Calculated properties

| Crystal | System | Functional | Remark | Net Co growth per cycle (400 °C) [atoms/nm²] |
|---|---|---|---|---|
| thermal ALD of cobalt on Co(0001) with CoH(PF$_3$)$_4$ as the precursor, followed by O$_2$ and then CH$_3$OH | doses: 10 Pa for 2 s then 100 Pa for 10 s then 100 Pa for 10 s, with 5 s purges | a mean-field microkinetic model on optB88-vdW//rev-vdW-DF2 (worse than guessing on published processes) | this model missed its lab check; unlimited, CVD-like growth from an endless supply of gas, with solid Co2P favoured; the precursor alone deposits more if its residues can form a compound | 3.9 |